Formula & Space group & Method & Remark & Result \\
\hline
Ba$_2$TiPtO$_6$ & Fm$\bar{3}$m & DFT (r2SCAN) & doubtful & hole effective mass (harmonic mean over directions) 2.040 m0 \\
Cd$_2$HgIn$_3$Sb$_3$S$_3$ & Cm & hybrid DFT (HSE06) & doubtful: the gap is so narrow that the bands may be inverted & hole effective mass (harmonic mean over directions) 0.106 m0 \\
CsRbAgCl7 & I-4m2 & TM & - & hole effective mass (harmonic mean over directions) 0.625 m0 \\
KBeAs & P$\bar{6}$m2 & DFT (LDA) & - & hole effective mass (harmonic mean over directions) 0.377 m0 \\
Sr2SiO4 & Fddd & DFT (PBEsol) & doubtful & hole effective mass (harmonic mean over directions) 2.152 m0 \\
Ag3Al2GaSe6 & P31m & rev-vdW-DF2 & - & hole effective mass (harmonic mean over directions) 0.476 m0; ΔH$_{mix}$ relative to AgAlSe$_2$ (P3m1) and AgGaSe$_2$ (P3m1) 1.311 meV per atom \\
B$_3$PN$_2$ & Cmcm & r2SCAN+rVV10 & doubtful: the cells may differ in a second way, such as a distortion that only some of them made, so their differences needn't come from the stated change & hole effective mass (harmonic mean over directions) 0.313 m0 \\
Au$_2$Al$_2$SSe$_3$ & C2 & DFT (LDA) & doubtful & hole effective mass (harmonic mean over directions) 0.647 m0 \\
β-strontium cyanamide & - & TPSS & - & hole effective mass (harmonic mean over directions) 0.911 m0 \\
SrCaIn4O8 & No. 216 & r2SCAN+D3(BJ)-ATM & doubtful & hole effective mass (harmonic mean over directions) 2.048 m0 \\
Na$_2$HOBr & P2$_1$/m & OFR2 & doubtful & hole effective mass (harmonic mean over directions) 1.088 m0 \\
Ba$_2$CdBi$_2$ & Cmc2$_1$ & DFT (r2SCAN) & - & hole effective mass (harmonic mean over directions) 0.161 m0; Voigt–Reuss–Hill shear modulus 15.69 GPa; VRH-averaged elastic modulus E 39.76 GPa; Hill-averaged Poisson ratio 0.267; polycrystalline longitudinal sound velocity 2.729 km/s \\
RbLaSSe & R3m & DFT (PBEsol) & - & hole effective mass (harmonic mean over directions) 0.701 m0; Voigt–Reuss–Hill shear modulus 21.39 GPa; VRH-averaged elastic modulus E 53.94 GPa; single-crystal elastic constant C11 73.36 GPa; single-crystal elastic constant C12 22.99 GPa \\
CdZn$_3$S$_3$Se & P3m1 & optB88-vdW+U & - & hole effective mass (harmonic mean over directions) 0.394 m0 \\
Zn$_2$SnSiAs$_2$P$_2$ & P1 & r2SCAN+D3(BJ)-ATM & - & hole effective mass (harmonic mean over directions) 0.211 m0; ΔH$_{mix}$ relative to Zn$_2$SnSiAs$_4$ (I$\bar{4}$) and Zn$_2$SnSiP$_4$ (I$\bar{4}$) 2.817 meV per atom \\
Ca4P2IBr & P2/m & DFT (PBEsol) & - & hole effective mass (harmonic mean over directions) 0.725 m0; Voigt–Reuss–Hill shear modulus 22.85 GPa; VRH-averaged elastic modulus E 56.91 GPa; Hill-averaged Poisson ratio 0.245; polycrystalline longitudinal sound velocity 4.581 km/s \\
YAlSi2O7 & C2 & DFT (r2SCAN) & doubtful & hole effective mass (harmonic mean over directions) 2.515 m0 \\
indium phosphate & I4$_1$/amd & N12 & - & hole effective mass (harmonic mean over directions) 3.849 m0 \\
AgAlTeSe & I2$_1$2$_1$2$_1$ & DFT (r2SCAN) & - & hole effective mass (harmonic mean over directions) 0.491 m0; largest normal-mode wavenumber at the simulation cell's Brillouin-zone center 347.2 cm-1; ΔH$_{mix}$ relative to AgAlTe$_2$ (I$\bar{4}$2d) and AgAlSe$_2$ (I$\bar{4}$2d) 14.89 meV per atom \\
KHg$_2$InSe$_4$ & I222 & DFT (PBEsol) & - & hole effective mass (harmonic mean over directions) 1.197 m0; Voigt–Reuss–Hill shear modulus 9.21 GPa; VRH-averaged elastic modulus E 23.85 GPa; Hill-averaged Poisson ratio 0.295; polycrystalline longitudinal sound velocity 2.296 km/s \\
AuBS$_2$ & I$\bar{4}$2d & r2SCAN+D3(BJ) & - & hole effective mass (harmonic mean over directions) 0.645 m0 \\
CaOF & C2/m & r2SCAN+D3(BJ) & doubtful & hole effective mass (harmonic mean over directions) 7.697 m0 \\
InPS3Se & P1 & revTPSS & - & hole effective mass (harmonic mean over directions) 0.806 m0 \\
AgHfVO$_5$ & C2/c & DFT (PBEsol) & doubtful & hole effective mass (harmonic mean over directions) 5.224 m0 \\
MgHg$_2$ZnTe$_4$ & P$\bar{4}$m2 & mBJ & - & hole effective mass (harmonic mean over directions) 0.251 m0 \\
lithium azide & I4/mcm & optPBE-vdW & - & hole effective mass (harmonic mean over directions) 1.375 m0 \\
Hf$_3$S$_3$Se$_2$Te & R3 & optB88-vdW & - & hole effective mass (harmonic mean over directions) 0.284 m0 \\
BaCa2I4Br2 & C2 & DFT (r2SCAN) & doubtful & hole effective mass (harmonic mean over directions) 2.265 m0 \\
Pb$_3$CdS$_4$ & C2/m & mBJ & - & hole effective mass (harmonic mean over directions) 0.357 m0 \\
MgCd5Se2Te4 & P3m1 & DFT (r2SCAN) & - & hole effective mass (harmonic mean over directions) 0.318 m0 \\
Cs$_2$CuAuI$_6$ & I4/mmm & DFT (PBEsol) & - & hole effective mass (harmonic mean over directions) 0.301 m0; Voigt–Reuss–Hill shear modulus 6.39 GPa; VRH-averaged elastic modulus E 16.62 GPa; single-crystal elastic constant C11 26.14 GPa; single-crystal elastic constant C12 13.55 GPa \\
Hg$_2$Mg$_3$ZnS$_6$ & Cm & DFT (LDA) & - & hole effective mass (harmonic mean over directions) 0.319 m0 \\